First-principles data

free pair of neutral nitrogen and xenon atoms, ΔE = E_pair − ΣE_atom, lowest electronic state identified | scalar-relativistic LDA (remark: not checked against measurements) | V(r = 0.5 Å) 781.1 eV | V(r = 0.6 Å) 446.1 eV | V(r = 0.7 Å) 271.0 eV | V(r = 0.8 Å) 172.8 eV | V(r = 0.9 Å) 112.5 eV | V(r = 1 Å) 71.30 eV
free pair of neutral germanium and antimony atoms, ΔE = E_pair − ΣE_atom, lowest electronic state identified | scalar-relativistic PBE0 (remark: not checked against measurements) | V(r = 1.3 Å) 46.30 eV | V(r = 1.4 Å) 29.71 eV | V(r = 1.5 Å) 18.65 eV | V(r = 1.6 Å) 11.17 eV | V(r = 1.8 Å) 2.707 eV | V(r = 2 Å) -0.931 eV
free pair of neutral carbon and selenium atoms, ΔE = E_pair − ΣE_atom, lowest electronic state identified | scalar-relativistic CCSD(T) (remark: not checked against measurements) | V(r = 0.125 Å) 9688.8 eV | V(r = 0.15 Å) 6979.4 eV | V(r = 0.2 Å) 3981.3 eV | V(r = 0.25 Å) 2519.1 eV | V(r = 0.3 Å) 1721.5 eV | V(r = 0.35 Å) 1204.5 eV
free pair of neutral zirconium and cadmium atoms, ΔE = E_pair − ΣE_atom, lowest electronic state identified | scalar-relativistic PBE0 (remark: not checked against measurements) | V(r = 0.7 Å) 953.2 eV | V(r = 0.8 Å) 565.9 eV | V(r = 0.9 Å) 342.2 eV | V(r = 1 Å) 214.2 eV | V(r = 1.1 Å) 138.4 eV | V(r = 1.2 Å) 91.52 eV
free pair of neutral yttrium and iridium atoms, ΔE = E_pair − ΣE_atom, lowest electronic state identified | scalar-relativistic ωB97M-V (remark: not checked against measurements; lacks spin-orbit coupling, which matters here) | V(r = 1.8 Å) -1.397 eV | V(r = 2 Å) -3.909 eV
free pair of neutral selenium and lutetium atoms, ΔE = E_pair − ΣE_atom, lowest electronic state identified | scalar-relativistic ωB97M-V (remark: not checked against measurements) | V(r = 0.8 Å) 491.3 eV | V(r = 0.9 Å) 302.9 eV | V(r = 1 Å) 190.8 eV | V(r = 1.1 Å) 121.7 eV | V(r = 1.2 Å) 78.35 eV | V(r = 1.3 Å) 51.23 eV
free pair of neutral selenium and rhodium atoms, ΔE = E_pair − ΣE_atom, lowest electronic state identified | scalar-relativistic LDA (remark: not checked against measurements) | V(r = 0.7 Å) 709.8 eV | V(r = 0.8 Å) 436.2 eV | V(r = 0.9 Å) 272.1 eV | V(r = 1 Å) 167.9 eV | V(r = 1.1 Å) 101.7 eV | V(r = 1.2 Å) 61.07 eV
free pair of neutral hydrogen and chromium atoms, ΔE = E_pair − ΣE_atom, lowest electronic state identified | scalar-relativistic CCSD(T) (remark: not checked against measurements) | V(r = 0.35 Å) 179.4 eV | V(r = 0.4 Å) 126.0 eV | V(r = 0.45 Å) 90.28 eV | V(r = 0.5 Å) 65.90 eV | V(r = 0.6 Å) 36.94 eV | V(r = 0.7 Å) 21.78 eV
an isolated pair of neutral Rb and Ba atoms, lowest electronic state found, relative to the separate atoms | scalar-relativistic ωB97M-V (remark: not checked against measurements) | V(r = 3.75 Å) 0.169 eV | V(r = 4 Å) -0.008 eV
an isolated pair of neutral F and Ru atoms, lowest electronic state found, relative to the separate atoms | scalar-relativistic r2SCAN (remark: not checked against measurements) | V(r = 1.1 Å) 27.44 eV | V(r = 1.2 Å) 14.65 eV | V(r = 1.3 Å) 6.581 eV | V(r = 1.4 Å) 1.674 eV | V(r = 1.5 Å) -1.162 eV | V(r = 1.6 Å) -2.839 eV
free pair of neutral lithium and gallium atoms, ΔE = E_pair − ΣE_atom, lowest electronic state identified | scalar-relativistic MP2 (remark: not checked against measurements) | V(r = 1.3 Å) 6.881 eV | V(r = 1.4 Å) 4.833 eV | V(r = 1.5 Å) 3.339 eV | V(r = 1.6 Å) 2.250 eV | V(r = 1.8 Å) 0.912 eV | V(r = 2 Å) 0.092 eV
free pair of neutral sulfur and rubidium atoms, ΔE = E_pair − ΣE_atom, lowest electronic state identified | scalar-relativistic MP2 (remark: not checked against measurements) | V(r = 1.8 Å) 4.518 eV | V(r = 2 Å) 0.998 eV | V(r = 2.2 Å) -0.905 eV | V(r = 2.4 Å) -1.861 eV